Calculated properties

hydroxylated α-cristobalite SiO₂(101) (single silanols, 4.9 OH/nm²), band of the O-H stretch of weakly hydrogen-bonded OH bonded to Si (the lower in wavenumber of 2 such; 4 modes per cell) at the reacting site after the step O-MoOCl3* + NH3 → O-MoOCl2(NH2)* + HCl (earlier: MoOCl4 binds at O-H and loses Cl as HCl), computational cell 1.6 nm² in area / DFT (PBEsol) (remark: not checked against measurements; the product may have lower forms) / IR intensity per cell with the field normal to the surface 230 km/mol